{"compound": "ordered Mg0.25Hg0.75Se0.5Te0.5", "space_group": "Cmmm, no. 65", "method": "BEEF-vdW", "ΔEf [eV per atom]": -0.15}
{"compound": "CoFeV2", "space_group": "P4/mmm, no. 123", "method": "DFT-PBEsol", "ΔEf [eV per atom]": -0.12}
{"compound": "BeMgGe2P4", "space_group": "I-4, no. 82", "method": "DFT-r2SCAN", "ΔEf [eV per atom]": -0.32}
{"compound": "TiZr2Ge6", "space_group": "C222, no. 21", "method": "DFT-HSE06", "ΔEf [eV per atom]": -0.50}